DFT results

1. HfO2 (Pca21), Y on Hf's site next to Zr on Hf's site, charge 0, spin 1/2, about C1 symmetry: hybrid DFT (HSE06) (remark: the electron may be partly the host's own) spin population summed over all Hf atoms -0.04 electrons, spin population summed over all O atoms 1.04 electrons, spin population summed over all Y atoms 0.00 electrons, spin population summed over all Zr atoms 0.00 electrons